Formula  Case  Theory  Remark  Result
N on O's site with added H near the interface of amorphous HfO2 on amorphous In3GaZn2O8  6.4 Å into the amorphous In3GaZn2O8 from interface 1  DFT (r2SCAN)  one site in one model; the glass itself may hold the carrier; the passivant doesn't stay bonded at the defect; includes a wider rearrangement of the stack; the same calculation in HSE06 missed its lab check  ε(+4/+3) − E_VBM, a-In3GaZn2O8 0.60 eV; ε(+3/0) − E_VBM, a-In3GaZn2O8 0.63 eV
interstitial H near the interface of amorphous Al2O3 on amorphous In3GaZn2O8  2.3 Å into the amorphous Al2O3 from interface 1, bonded to 1 O at charge +1, bonded to 1 Ga + 1 In at charge -1  HISS  one site in one model; one charge is only metastable; its depth differs with its charge; the same calculation in HSE06 missed its lab check  ε(+1/-1) − E_VBM, a-In3GaZn2O8 3.84 eV